DFT results

| Compound | Symmetry | Case | Functional | Remark | Result |
|---|---|---|---|---|---|
| Ge11AsSi4 | Cm | close pair | CHGNet 0.3.0 (machine-learned potential) | - | binding energy E_b of the defect pair (negative for attraction) -0.019 eV |
| n = 2 Ruddlesden–Popper Sr3Ti2O7 | - | iron atom occupying a titanium lattice site, substitution level 1/4 | vdW-DF-C09 | doubtful | largest atomic spin magnetic moment 1.620 μB |